DFT results

Q: What does DFT (r2SCAN) give for HgZn4S3Te2 [No. 160]?
A: The harmonic mean of the directional hole effective masses is 0.248 mₑ.

Q: What does DFT (r2SCAN) give for BaSrHf2O6 [Pm] (remark: doubtful)?
A: The harmonic mean of the directional hole effective masses is 2.477 mₑ.

Q: What does r2SCAN+D4 give for Rb2KOCl [No. 63]?
A: The harmonic mean of the directional hole effective masses is 3.714 mₑ.

Q: What does DFT (PBEsol) give for LaY3Hf4O14 [No. 166] (remark: doubtful)?
A: The harmonic mean of the directional hole effective masses is 0.828 mₑ.

Q: What does r2SCAN+rVV10+SOC give for a 2D sheet of Sb6S4Te5 [No. 8] (2 layers)?
A: The harmonic mean of the directional hole effective masses is 1.765 mₑ.

Q: What does DFT (PBEsol) give for AlZrTaO6 [P42nm]?
A: The harmonic mean of the directional hole effective masses is 1.962 mₑ, the G_VRH is 110.4 GPa, the E_Hill is 283.8 GPa, the C11 is 287.7 GPa and the C12 is 185.5 GPa.

Q: What does DFT (PBEsol) give for BaSrCa2Bi2S [Fmm2]?
A: The harmonic mean of the directional hole effective masses is 0.387 mₑ and the excess enthalpy over a mechanical mixture of I4/mmm Sr2Ca2Bi2S and I4/mmm Ba2Ca2Bi2S is 1.260 meV/atom.

Task: estimate the TASK result for ZnGa2S2TeSe [P1].
Answer: harmonic mean of the directional hole effective masses 0.421 mₑ